First-principles data

CHF3 adsorption complex on hydroxylated rutile SnO2(110) (4.7 terminal OH/nm², 4.7 bridging OH/nm²), undissociated, 0.78 molecules/nm² by ωB97M-V//r²SCAN+rVV10 (remark: not checked against measurements; depends on the slab's thickness) => adsorption energy (negative if bound) -0.33 eV
m-HfO2, Ca(Hf), total magnetization (μB): 1 for q = -1, 0 for q = -2 by r2SCAN (remark: one charge is never the lowest (negative U); from an extrapolated curve; such values missed their lab check) => relaxation energy (charge -1, from the geometry of charge -2) 0.34 eV, Huang Rhys factor (charge -1, from the geometry of charge -2) 6.2
non-crystalline In–Ga–Zn oxide with [In]:[Ga]:[Zn] = 1:2:1, In atom (bonded to 5 O and 1 H; to 5 O without the defect; 1.97 Å from the defect) at an O vacancy holding one H (charge -1; as H on metal; the missing O was bonded to 1 In, 2 Ga and 1 Zn; nearest metals Zn at 1.8 Å, In at 2.2 Å, Ga at 2.4 Å, Ga at 3.1 Å and Zn at 3.4 Å) by r2SCAN (remark: not checked against measurements; a learned potential made the glass; it may ionize in a larger cell; metals trap two of the electrons, and in HSE06 such forms are almost never as stable as charge +1; without the cell's charged background, about 0.2 eV higher per unit of positive charge; with the core hole its sign may differ) => initial-state In 1s binding-energy shift (relative to its element's mean in the defect-free film) 0.09 eV, initial-state In 1s binding-energy shift (relative to the same atom without the defect) -0.20 eV
the reaction MoNI2* → MoI2* + N* on Mo/N-terminated β-Mo2N(001) by RPBE//rev-vdW-DF2 (remark: only an estimate, as no saddle converged) => activation barrier from the adsorbed reactant 1.17 eV